| Formula | Space group | System | Theory | Remark | Energy difference ΔE with respect to the ferromagnetically initialised state [meV per Mn atom] |
|---|---|---|---|---|---|
| Mn6ScSn6 | #191 | ISPIN = 1 | optB86b-vdW | doubtful: it includes the strain energy of another functional's geometry | 415.0 |
| MnZnO2 | P3m1 | spins alternating (10-10) planes | PBE | doubtful: it includes the strain energy of another functional's geometry | -176.1 |